| compound | space group | case | measured | method | remark | result |
|---|---|---|---|---|---|---|
| Br4 Pb1 Rb2 | C2/m | with the lattice vectors of Rb2PbI4 | - | HSE06 | - | calculated minimum direct band gap 3.605 eV |
| Co1 Pd1 | R-3m | at p = 6 GPa | - | PBEsol | - | volumetric strain -2.577 % |
| Ba2 Cu1 O3 | Immm | ε_biax = -1.6% in the (001) plane | - | PET-OMAD-S (machine-learned potential) | - | E_strained − E_unstrained 4.288 meV per atom; average in-plane stress (tensile positive) -2.637 GPa |
| ordered InTe0.5Se0.5 | P-6m2 | - | - | GW (G0W0@r²SCAN) | - | calculated minimum direct band gap 0.905 eV |
| Co1 Hf2 | I4/mcm | - | - | LDA | - | near-Fermi-level density of states (DOS, window half-width ≈ 0.2 eV) 1.039 states/eV per atom |
| Cr1 Cu2 K2 Te4 | C2/m | - | - | r2SCAN | - | density 5.181 g/cc; mean distance to the closest neighbouring atom 2.837 Å; a-axis lattice constant 15.55 Å; b lattice parameter 4.082 Å; length of lattice vector c 8.250 Å; lattice angle β of the conventional cell 110.1 degrees |
| NiAs-type IrSn | P63/mmc | - | - | MS-B86bl | - | near-Fermi-level density of states (DOS, window half-width ≈ 0.4 eV) 0.436 states/eV per atom |
| Li2 O1 | Pnma | ε_biax = +1.5% in the (100) plane | - | PBEsol | - | me* 0.78 m0 |
| LaBi | P4/mmm | at 6 GPa | - | r2SCAN | - | cell volume per atom 29.6 Å³ per atom |
| Nb4Mo2Si3Ge | Amm2 | - | - | r2SCAN | - | near-Fermi-level density of states (DOS, window half-width ≈ 0.4 eV) 0.587 states/eV per atom |
| As2 In3 P1 | I-4m2 | - | - | PBEsol | - | GH 28.12 GPa; VRH Young's modulus 72.79 GPa; elastic tensor component C11 102.6 GPa; elastic tensor component C12 27.66 GPa; elastic tensor component C13 46.67 GPa; elastic tensor component C33 83.08 GPa |
| Sc3As2Se | P63/mmc | - | - | PET-OMat-S (machine-learned potential) | - | bulk modulus B 80 GPa |
| S2 Se1 Te2 Zn5 | Cm | - | - | PET-OMAD-S (machine-learned potential) | - | ΔEf -0.59 eV atom⁻¹ |
| Sb2 Zn3 | C2/m | ε_biax = -1.2% in the (010) plane | unstrained Sb2 Zn3 (orthorhombic): density 6.33 g/cm³ | r2SCAN | - | a-axis lattice constant 16.31 Å; b lattice parameter 4.466 Å; length of lattice vector c 7.531 Å; density 5.862 g/cc; mean distance to the closest neighbouring atom 2.563 Å; shortest center-to-vertex distance in the Sb coordination polyhedron 2.578 Å |
| Cd3 Ru2 Y1 | P6/mmm | at p = 15 GPa | - | r²SCAN+D3(BJ) | - | near-Fermi-level density of states (DOS, window half-width ≈ 0.2 eV) 0.817 states/eV per atom |
| Au6 Fe2 Ni1 | C2/m | - | - | MACE-MPA-0 (machine-learned potential) | - | bulk modulus B 139 GPa |
| Li2 S2 Si1 Te2 Zn1 | C2 | - | - | SG4 | - | ΔEf -0.67 eV atom⁻¹ |
| Pt1 Se1 Te1 | C2/m | - | - | HSE06 | doubtful: it includes the strain energy of another functional's geometry | ΔEf -0.42 eV atom⁻¹ |
| Co3CuO | Pm-3m | - | - | PBEsol | - | cell volume per atom 10.2 Å³ per atom |
| Mn1 O8 Re2 | P-3m1 | (0001)-plane biaxial strain: +1.5%, cell clamped out of plane | - | r²SCAN+rVV10 | not the ground state | mean distance to the closest neighbouring atom 1.761 Å; shortest center-to-vertex distance in the Mn coordination polyhedron 2.118 Å; longest Mn bond length in the first coordination shell 2.118 Å |
| Na2MgGeS4 | I-42m | - | - | PBEsol | - | density 2.804 g/cc; mean distance to the closest neighbouring atom 2.452 Å; a-axis lattice constant 7.148 Å; length of lattice vector c 6.285 Å; Na-site bond length averaged over the 10 nearest neighbours 3.092 Å |
| Cd3 S1 Sn1 Te3 | P3m1 | ε_biax = +0.8% in the (11-20) plane | - | r2SCAN | - | E_strained − E_unstrained 0.513 meV per atom; average in-plane stress (tensile positive) 0.368 GPa |
| Ba1 Ca3 Sr2 | P4/mmm | ε_biax = -1% in the (100) plane | - | r2SCAN | - | calculated band gap Eg 0.00 eV |
| Cu4AgAl5 | P4/mmm | on the lattice of Cu4NiAl5 | - | PBEsol | - | near-Fermi-level density of states (DOS, window half-width ≈ 0.2 eV) 0.314 states/eV per atom; elastic tensor component C11 142.0 GPa; elastic tensor component C12 181.5 GPa; elastic tensor component C13 180.6 GPa; elastic tensor component C33 156.5 GPa; elastic tensor component C44 63.47 GPa |
| B2 Ce2 Cu1 Rh5 | I4/mmm | - | - | optPBE-vdW | - | net magnetic moment μ 0.08 μB per atom |
| Ta2NbMo3 | R-3m | - | - | HSE06 | without LO-TO splitting | maximum zone-center phonon frequency (no LO-TO splitting) 380 cm⁻¹ |
| ordered SnSe0.5Te0.5 | Cm | with the lattice vectors of Pb2SeTe | - | r²SCAN+rVV10 | - | optical absorption threshold at 10 per micron 1.371 eV; reflectance (589 nm) 53.47 %; refractive index at 589 nm 5.034; imaginary refractive index (589 nm) 2.620; refractive index at 193 nm 0.989; imaginary refractive index (193 nm) 1.827 |
| Au8 Zr1 | I4/mmm | - | - | PBEsol | - | ΔEf -0.19 eV atom⁻¹ |
| Cl6 Cs2 K1 Rh1 | Fm-3m | with the lattice vectors of Cs2AgRhCl6 | - | AM05 | - | calculated band gap Eg 1.69 eV |
| Cu9 In1 Sn2 | P-6m2 | - | - | AM05 | - | ΔEf 0.34 eV atom⁻¹ |
| Ca1 Ir1 Pd1 | Imma | with the lattice vectors of CaIrNi | - | HSE06 | - | calculated band gap Eg 0.00 eV |
| Cu1 In5 | P4/mmm | - | - | r2SCAN | doubtful | near-Fermi-level density of states (DOS, window half-width ≈ 0.2 eV) 0.436 states/eV per atom |